Calculated properties

r2SCAN meta-GGA gives Zn₃AuNi(010) surface in P2₁/m, #11 (d_slab = 7.3 Å) a mean distance to the nearest neighbour of 2.507 Å, a distance between the film's outermost nuclei of 5.601 Å and a shortest distance between two atoms of 2.441 Å. r2SCAN meta-GGA predicts that the (110) surface of B2 ScIr in Pm-3m (13.5 Å film) has a mean distance to the nearest neighbour of 2.737 Å, a distance between the film's outermost nuclei of 11.47 Å and a shortest distance between two atoms of 2.654 Å.